Simulation summary

RbCsSe in P4/nmm, 1/1 superlattice by GW (G0W0 from PBE) → theoretical E_g 3.3 eV
Ta3Nb3C2N4 in Pmm2, 1 + 1 superlattice by DFT-PBEsol → theoretical E_g 0.0 eV
MoS2, isolated sheet by MS2 → theoretical E_g 1.8 eV
HgZnTeSe in R3m by PBE+D4 → theoretical E_g 0.0 eV
ZrBr2Cl2 in P2, 2 + 2 superlattice by PBE+D3(BJ) → theoretical E_g 2.9 eV
PbCdCs2Br6 in P4/mmm, 1/1 superlattice by PBEsol+D3 → theoretical E_g 0.5 eV
SnSiCS, isolated sheet, bilayer, one layer rotated by 180°, Sn directly above S by PBE+D3(BJ) (remark: doubtful: the gap is so narrow that the bands may be crossed or inverted) → theoretical E_g 0.1 eV
Fe4NiPtB6 in Amm2, 1 + 1 superlattice by DFT (LDA) → theoretical E_g 0.0 eV
Zn2La in P6/mmm by DFT (LDA) → theoretical E_g 0.0 eV
SiO2 in Fd-3m by DFT (LDA) → theoretical E_g 5.3 eV; vs experimental value: SiO2 (phase not stated): band gap 8.95 eV
AlGaIn2Sb4 in P-4m2 by DFT-PBE (remark: doubtful: the gap is so narrow that the bands may be crossed or inverted) → theoretical E_g 0.0 eV
H2Cd2O2BrCl in P3m1, 1/1 superlattice by HSE06@PBE → theoretical E_g 2.8 eV
Hg2CdZnS4 in P3m1, 1/1 superlattice by GLLB-SC → theoretical E_g 1.2 eV
SnPdNiAu in P3m1 by MS2 → theoretical E_g 0.0 eV
AlY2N3 in P-3m1 by HSE06@PBE → theoretical E_g 1.6 eV
NbTa2C3 in P-62m by DFT-PBEsol → theoretical E_g 0.0 eV
La2MgO4 in I4/mmm by DFT-PBEsol → theoretical E_g 2.4 eV
PtO2, isolated sheet, 180°-twisted bilayer with O directly above non-interfacial O by HSE06@PBE → theoretical E_g 3.0 eV
SbGaSe2S, isolated sheet by PBE+D3(BJ) → theoretical E_g 0.7 eV
WSTe, isolated sheet, parallel-stacked bilayer, S on top of Te by DFT-HSE06 → theoretical E_g 0.6 eV
AlInSbAs in P3m1, 2/2 superlattice by DFT-r2SCAN (remark: doubtful: the gap is so narrow that the bands may be crossed or inverted) → theoretical E_g 0.1 eV
Ga2InAlSbAs3 in R3m, 1/1 superlattice by DFT-r2SCAN → theoretical E_g 0.0 eV
AlInSbP in Pmm2 by TPSS → theoretical E_g 0.4 eV
In2SeS, sheet, two layers, turned 180°, Se over a hollow by LDA (VWN) → theoretical E_g 0.9 eV